Calculated properties

- monoclinic HfO2, carbon–lutetium complex (C_O–Lu_Hf), charge +2, at a 3-fold site of O, C1 symmetry, atom: the defect's C, with 2 O, 2 Hf and 1 Lu as neighbours: r²SCAN on-site force constant (stiffest axis, with all other atoms held) 34.1 eV/Å², on-site force constant (middle axis, with all other atoms held) 24.1 eV/Å², on-site force constant (softest axis, with all other atoms held) 9.84 eV/Å²